First-principles data

Within HISS, MnZnP2O7 in C2 is found to have a conduction-band effective mass of 0.47 mₑ.

Within DFT (PBEsol), Al4In2P3Sb3 in P3m1 is found to have a G_VRH of 28.42 GPa, a VRH Young's modulus of 73.37 GPa, an elastic constant C11 of 98.69 GPa, an elastic constant C12 of 40.07 GPa, an elastic constant C13 of 32.61 GPa and an elastic constant C33 of 118.4 GPa.

Within DFT (PBEsol), ordered ZnGe0.5Si0.5Sb1.5P0.5 in P1 is found to have an atomic volume of 25.2 Å^3/atom.

MoTaW2 in C2/m was studied in DFT-LDA, where its density of states N(E) averaged over approximately EF ± 0.2 eV equals 0.379 states/eV per atom and its average vF equals 7.561 10⁵ m/s.

Y2IrSi in Amm2 (-1% uniaxial strain along [001]) was studied in DFT (PBEsol), where its density of states N(E) averaged over approximately EF ± 0.2 eV equals 0.680 states/eV per atom, its average vF equals 3.203 10⁵ m/s, its elastic strain energy equals 0.533 meV atom⁻¹ and its uniaxial stress σ (positive in tension) equals -0.764 GPa.

InO6SbTe in P312 was studied in r2SCAN meta-GGA, where its conduction-band effective mass equals 0.29 mₑ.

AsCuSSi in R3m was studied in HISS, where its theoretical band-gap energy equals 1.35 eV.

NaClF in I4/mmm was studied in DFT-LDA, where its enthalpy of formation equals -1.97 eV atom⁻¹.

PtTa7 in I4/mmm was studied in MACE-MPA-0 (machine-learned potential), where its elastic constant C44 equals 76.86 GPa, its Poisson's ratio νH in the Hill approximation equals 0.378, its longitudinal wave speed cL in a polycrystal equals 4.385 km/s, its polycrystalline transverse sound velocity equals 1.942 km/s and its Debye temperature ΘD from the average sound velocity equals 250.0 K.

Ni2Pt7 in P-31m was studied in r2SCAN+rVV10, where its density of states N(E) averaged over approximately EF ± 0.2 eV equals 0.872 states/eV per atom, its spin polarization P close to the Fermi level equals -27.89 % and its largest on-site spin moment equals 1.216 μ_B.

Within r2SCAN meta-GGA, PbV3 in Cmcm (on the lattice of Ti3Pb) is found to have a density of states N(E) averaged over approximately EF ± 0.2 eV of 1.092 states/eV per atom.

In2GaAlSb2P2 in P1 was studied in r2SCAN meta-GGA, where its density ρ equals 4.853 g/cc, its average nearest-neighbor distance equals 2.501 Å, its a equals 6.028 Å, its lattice constant b equals 6.030 Å, its lattice parameter c equals 7.267 Å and its average distance from P to its 4 nearest neighbors equals 2.484 Å.

Within HSE06 hybrid DFT, CN2V2Zr in Imm2 is found to have a theoretical band-gap energy of 0.00 eV.

Ag3Cl2I2Na in C2 was studied in DFT (PBEsol), where its average Ag-site bond length (2 nearest neighbors) equals 2.582 Å.

Within MS-B86bl, BaMgO8S2 in P-3m1 is found to have a conduction-band effective mass of 0.52 mₑ.

anatase (O2Ti) (+1.6% uniaxial strain along [001], other dimensions held) was studied in r2SCAN meta-GGA, where its average nearest-neighbor distance equals 1.938 Å, its min. O–1NN distance equals 1.938 Å and its longest O–X distance (X = first-shell neighbor) equals 2.000 Å.

Within B1WC, BaMg2As2 in I4/mmm is found to have a theoretical band-gap energy of 1.27 eV.

Within DFT (PBEsol), GaIn3N3Sb in Cm is found to have an atomic volume of 19.4 Å^3/atom.

Within DFT (PBEsol), Al2CaO4 in Fd-3m is found to have an ε(0) of 9.9.

Within HSE06 hybrid DFT, Ca2PSb2 in Immm is found to have an enthalpy of formation of -0.76 eV atom⁻¹.

Within r2SCAN meta-GGA, NbRu3 in P63/mmc is found to have a density of states N(E) averaged over approximately EF ± 0.2 eV of 1.296 states/eV per atom.

Experiment gives unstrained MnB2 (AlB2 type, P6/mmm) a saturation moment per atom of 0.0833 μB (bulk magnetic measurements). AlB2-type MnB2 in P6/mmm (+3.38% shear strain between [0001] and [11-20]) was studied in DFT (PBEsol), where its net magnetization equals 0.00 μ_B/atom.

Br4I2IrLiRb2 in C2/m was studied in DFT (PBEsol), where its atomic volume equals 32.2 Å^3/atom.

ordered Hf0.75Zr0.25N in Cmmm was studied in MACE-MPA-0 (machine-learned potential), where its enthalpy of formation equals -1.80 eV atom⁻¹.